RPBE run on adsorbed tantalum cluster of 6 atoms on the clean Ti-terminated TiN(111) surface, prior to any reaction with the substrate (remark: the same calculation in r2SCAN+rVV10 missed its lab check; a larger cell may hold a lower, longer shape; the slab's magnetism may be an artefact) finished: energy of the heaped or upright form less the flat-lying form = -0.42 eV